First-principles data

a near-interface C dangling bond with three Si neighbours in SiO2 on the polar 4H-SiC surfaces (0.8 Å into the 4H-SiC from interface 2, the C face, (000-1), of 4H-SiC against SiO2, total charge 0, reaction: C• + HF → C-F + H) was studied in r2SCAN (remark: one path at one site in one model; not checked against measurements), where its E_IS − E(DB⁰) − E(HF, gas) equals 0.51 eV, its transition-state energy relative to the isolated neutral dangling bond and gas-phase HF equals 3.01 eV, its energy of the reaction-path end point relative to the neutral dangling bond and HF at infinite separation equals 2.10 eV and its ΔE_rxn (separated reactants → separated products) equals 2.16 eV.